Simulation summary

DD-r²SCANH with spin-orbit coupling run on Ca2InSbO6 (space group P2_1/c) finished: offset of the lowest direct gap above the band gap computed with DD-r²SCANH = 0.07 eV